Computed values

1. (100) Au8Ga3Sn2 surface [C2/m], film thickness 6.7 Å: HSE06 (remark: doubtful) electronic density of states near the Fermi level (within about 0.2 eV) 0.328 states/eV per atom
2. Sc3Zr2Co2, (001) film, about 15 Å thick (on the ordered crystal's own axes), with Lu for the outermost Sc: LDA+SOC electronic density of states near the Fermi level (within about 0.2 eV) 1.284 states/eV per atom
3. (110) CHf2N surface [P4/nmm], film thickness 9.1 Å: r2SCAN electronic density of states near the Fermi level (within about 0.2 eV) 0.137 states/eV per atom
4. (11-20) NTaW surface [P3m1], film thickness 6.1 Å: TM electronic density of states near the Fermi level (within about 0.2 eV) 0.483 states/eV per atom
5. NiCr2S4 [C2/m], (001) surface, 5.1 Å film: r2SCAN (remark: doubtful) electronic density of states near the Fermi level (within about 0.2 eV) 0.502 states/eV per atom, spin polarisation in the vicinity of the Fermi level 88.65 %, highest spin moment of any atom 2.601 μB
6. Cs2TcBr6 [Fm-3m], (110) surface, 11.1 Å film: HSE06 electronic density of states near the Fermi level (within about 0.2 eV) 0.592 states/eV per atom
7. Cu7Zn2 [P-62m]: PBEsol electronic density of states near the Fermi level (within about 0.2 eV) 0.291 states/eV per atom, polycrystalline shear modulus in the Voigt-Reuss-Hill approximation 46.67 GPa, Hill Young's modulus E_H 127.0 GPa, elastic stiffness constant C11 248.3 GPa, elastic stiffness constant C12 132.3 GPa, elastic stiffness constant C13 85.14 GPa
8. V5Cr4Ni [P4/mmm], (101) surface, 8.5 Å film: HSE06 electronic density of states near the Fermi level (within about 0.2 eV) 0.559 states/eV per atom
9. (100) AgCa2Pd2 surface [Immm], film thickness 8.9 Å: PBEsol electronic density of states near the Fermi level (within about 0.2 eV) 0.319 states/eV per atom
10. PS2Ti2 [R-3m], free-standing 2D crystal, 1-layer: HSE06+D3(BJ) electronic density of states near the Fermi level (within about 0.2 eV) 0.379 states/eV per atom
11. La3ZnIn2 [P4/mmm], (110) surface, 8.0 Å film: PBEsol electronic density of states near the Fermi level (within about 0.2 eV) 1.290 states/eV per atom
12. Al3Cu4 [R3m]: OFR2 electronic density of states near the Fermi level (within about 0.2 eV) 0.229 states/eV per atom
13. Sc2In3 [P4/m], (110) surface, 10.0 Å film: r2SCAN+SOC electronic density of states near the Fermi level (within about 0.2 eV) 0.722 states/eV per atom
14. AlCa2F8, (100)-oriented slab, thickness: approx. 13 Å, indexing: ordered cell: SG4 electronic density of states near the Fermi level (within about 0.2 eV) 1.032 states/eV per atom
15. AlB2, (11-20) film, about 8 Å thick: PBEsol electronic density of states near the Fermi level (within about 0.2 eV) 0.192 states/eV per atom
16. RbMnP [P4/nmm], (101) surface, 14.5 Å film: r2SCAN (remark: doubtful) electronic density of states near the Fermi level (within about 0.2 eV) 0.530 states/eV per atom, spin polarisation in the vicinity of the Fermi level -11.75 %
17. (001) Mg2RhSr surface [Cmcm], film thickness 4.0 Å: SOGGA electronic density of states near the Fermi level (within about 0.2 eV) 0.482 states/eV per atom
18. (100) Pt7V surface [I4/mmm], film thickness 7.8 Å: HSE06 electronic density of states near the Fermi level (within about 0.2 eV) 0.556 states/eV per atom, spin polarisation in the vicinity of the Fermi level 14.45 %, highest spin moment of any atom 2.165 μB
19. (110) N4V3W3 surface [P4mm], film thickness 6.1 Å: MS-B86bl electronic density of states near the Fermi level (within about 0.2 eV) 0.588 states/eV per atom
20. (100) Ba2InTe4 surface [P2_1/m], film thickness 7.8 Å: r2SCAN electronic density of states near the Fermi level (within about 0.2 eV) 0.098 states/eV per atom
21. Y5PdIn4 [P4/mmm], (101) surface, 10.3 Å film: r2SCAN electronic density of states near the Fermi level (within about 0.2 eV) 0.800 states/eV per atom
22. (110) Pd3Sr2 surface [Cmce], film thickness 7.2 Å: r2SCAN electronic density of states near the Fermi level (within about 0.2 eV) 0.399 states/eV per atom
23. TiNi4Al5 [P4/mmm], (110) surface, 8.1 Å film: HSE06 electronic density of states near the Fermi level (within about 0.2 eV) 0.375 states/eV per atom
24. (110) CoCrMnSi surface [F-43m], film thickness 4.0 Å: r2SCAN electronic density of states near the Fermi level (within about 0.2 eV) 0.549 states/eV per atom, spin polarisation in the vicinity of the Fermi level -0.19 %, highest spin moment of any atom 3.971 μB
25. SrNi4P2 [Cmmm]: SG4 electronic density of states near the Fermi level (within about 0.2 eV) 0.851 states/eV per atom
26. (100) Ag4Ge2Sr surface [Cmmm], film thickness 11.0 Å: HSE06 (remark: doubtful) electronic density of states near the Fermi level (within about 0.2 eV) 0.303 states/eV per atom
27. (0001) In7Mg2 surface [P-31m], film thickness 14.4 Å: HSEsol (remark: doubtful) electronic density of states near the Fermi level (within about 0.2 eV) 0.361 states/eV per atom
28. (100) As2CaRhRu surface [I-4m2], film thickness 8.2 Å: MS-B86bl electronic density of states near the Fermi level (within about 0.2 eV) 0.521 states/eV per atom
29. Ca2Rh6B [Fm-3m], (111) surface, 14.0 Å film: BEEF-vdW electronic density of states near the Fermi level (within about 0.2 eV) 0.793 states/eV per atom
30. BaCoFeP2 [I-4m2]: PBEsol electronic density of states near the Fermi level (within about 0.2 eV) 0.445 states/eV per atom, polycrystalline shear modulus in the Voigt-Reuss-Hill approximation 68.05 GPa, Hill Young's modulus E_H 167.1 GPa, elastic stiffness constant C11 217.3 GPa, elastic stiffness constant C12 63.81 GPa, elastic stiffness constant C13 60.34 GPa
31. Ag2SbTe2Se [Cmc21], (010) surface, 10.8 Å film: LDA electronic density of states near the Fermi level (within about 0.2 eV) 0.258 states/eV per atom
32. (100) Ag3La4Sn surface [I4/mmm], film thickness 5.4 Å: LDA electronic density of states near the Fermi level (within about 0.2 eV) 1.406 states/eV per atom